GGA-PBE gives ordered Ta0.5Nb0.5N in #5 ((010)-plane biaxial strain: -1%) a longest distance from Ta to its first shell of neighbours of 2.168 Å and a strain normal to the (010) plane of 0.702 %.
GGA-PBE gives Ta2O5 in #65 a longest distance from Ta to its first shell of neighbours of 2.227 Å.